First-principles data

According to GFN1-xTB (tight binding), SnSiGe in Cm ((100)-plane biaxial strain: +1.6%, cell clamped out of plane) (remark: without LO-TO splitting) has a highest-frequency Γ mode without LO–TO splitting of 357 cm⁻¹. At the DFT (PBEsol) level, SrSi2 (strontium disilicide) in P4_132 (under biaxial strain of +1.5% in the (001) plane) (remark: without LO-TO splitting) shows a highest-frequency Γ mode without LO–TO splitting of 417 cm⁻¹. At the RPBE level, MgAlCH in P4/mmm (remark: without LO-TO splitting) shows a highest-frequency Γ mode without LO–TO splitting of 880 cm⁻¹. At the GFN1-xTB (tight binding) level, W2S3Se in P-3m1 (remark: without LO-TO splitting) shows a highest-frequency Γ mode without LO–TO splitting of 447 cm⁻¹.